DFT results

formula, symmetry, case, method, result
Pb9Cd3SeS5Te6, Cm, -, r²SCAN, hole mass (harmonic mean over directions) 0.394 m_e; energy of mixing from Pb3CdSe2Te2 and Pb3CdS2Te2 in the R-3m structure 0.957 meV/atom
β-PbO, Pbcm, "sheet, 1 layer", rev-vdW-DF2, ionization energy 4.93 eV
Nb2VCN2, I4/mmm, -, PBEsol, energy of formation -0.99 eV/atom
Li6CdBr8, Fm-3m, -, SevenNet-l3i5+D3(BJ) (machine-learned potential), energy of formation -1.62 eV/atom